DFT results

* Ge3N8Si2Sn in Pm: revPBE (remark: doubtful: it includes the strain energy of another functional's geometry) ΔH_mix relative to Si3Ge3N8 (Pm) and Sn3Ge3N8 (Pm) 64.22 meV per atom